Computed values

r2SCAN meta-GGA gives Y6WO12 (R-3) (at 300 K) a median MFP of heat-carrying phonons of 43 nm, a median speed of heat-carrying phonons of 3.3 km/s and a median phonon lifetime (heat-carrying modes) of 11 ps.

r2SCAN meta-GGA predicts that LuTa7O19 (P-6c2) (at 300 K) has a median MFP of heat-carrying phonons of 3.9 nm, a median speed of heat-carrying phonons of 2.5 km/s and a median phonon lifetime (heat-carrying modes) of 1.8 ps.

r2SCAN meta-GGA predicts that HgNd2O4 (No. 12) (temperature: 600 K) has a median MFP of heat-carrying phonons of 34 nm, a median speed of heat-carrying phonons of 2.2 km/s and a median phonon lifetime (heat-carrying modes) of 15 ps.

r2SCAN+rVV10 predicts that Mo3S6Te2W (No. 187) (temperature: 600 K) has a median MFP of heat-carrying phonons of 81 nm, a median speed of heat-carrying phonons of 2.9 km/s and a median phonon lifetime (heat-carrying modes) of 18 ps.

r2SCAN meta-GGA predicts that NiSiY (No. 62) (temperature: 600 K) has a median MFP of heat-carrying phonons of 17 nm, a median speed of heat-carrying phonons of 3.3 km/s and a median phonon lifetime (heat-carrying modes) of 4.1 ps.

r2SCAN+U gives β-chromium arsenate (temperature: 600 K) a median MFP of heat-carrying phonons of 31 nm, a median speed of heat-carrying phonons of 3.6 km/s and a median phonon lifetime (heat-carrying modes) of 7.2 ps.

r2SCAN meta-GGA gives T′-Pr2CuO4 (I4/mmm) (at 300 K) a median MFP of heat-carrying phonons of 14 nm, a median speed of heat-carrying phonons of 3.1 km/s and a median phonon lifetime (heat-carrying modes) of 5.8 ps.

r2SCAN+rVV10 gives gamma′-gallium selenide (temperature: 300 K) a median MFP of heat-carrying phonons of 120 nm, a median speed of heat-carrying phonons of 2.2 km/s and a median phonon lifetime (heat-carrying modes) of 47 ps.